We ran r2SCAN meta-GGA on MoO3 (space group P63) (-2.4% biaxial strain in the (10-10) plane) and found that its lattice parameter c is 4.518 Å, its D_calc is 5.066 g/cc, its mean nearest-neighbour distance is 1.759 Å, its minimum first-shell distance around Mo is 1.755 Å, its longest center-to-vertex distance in the Mo coordination polyhedron is 1.765 Å and its ε⊥ (normal to the (10-10) plane) is 1.400 %. When unstrained MoO3 (Pnma) is measured, the density is 4.69 g/cm³ (298 K).
We ran DFT (PBEsol) on Cd4ZnSTe4 (space group R3m) (-1% biaxial strain in the (11-20) plane) and found that its min. optical phonon freq. at Γ (imag. as negative) is 20.94 cm-1.